DFT results

crystal  system  theory  remark  isotropic ⁹¹Zr hyperfine coupling a [MHz]
monoclinic ZrO$_{2}$  complex formed by a Cl-for-O substitution and a Ca-for-Zr substitution (Cl$_\text{O}$–Ca$_\text{Zr}$), charge 0, spin 1/2, on the O site with 3 Zr at a mean 2.09 Å, about C1 symmetry, nucleus: Zr with 7 O at 2.07 to 2.29 Å and 1 Cl at 2.87 Å, 2.13 Å from the atom with the most spin  r2SCAN on HSE06 geometries  this charge is never the stable one; the isotropic part is numerically unsure by about 3 MHz; the isotropic part lacks core polarization; in a test radical the isotropic part was over 25% off the all-electron value  6.70